pseudomorphic Si0.5Ge0.5 on Si(001), Ge atom (bonded to 2 Si at 2.40 to 2.55 Å and 1 Ge at 2.46 Å; 2.0 Å from the defect's centre; 6.3 Å into the Si0.5Ge0.5 from the interface) at a Ge vacancy (charge 0; 4.9 Å into the Si0.5Ge0.5 from the interface) in a stack
functional: HSE06 hybrid DFT
remark: one small model of the interface
ground-state intrinsic atomic orbital (IAO) charge on the germanium atom: -0.07 e